Computed values

Q: What does CCSD(T)//PBE0-D3(BJ) give for the gas-phase reaction GaMe2Br → GaMe2 + Br (remark: not checked against measurements)?
A: The bond dissociation enthalpy at 298 K is 402.7 kJ mol⁻¹.

Task: estimate the ωB97M(2)//PBE0-D3(BJ) result for the gas-phase reaction SnMe3Et → SnMe3 + Et.
Answer: bond dissociation enthalpy at 298 K 280.0 kJ mol⁻¹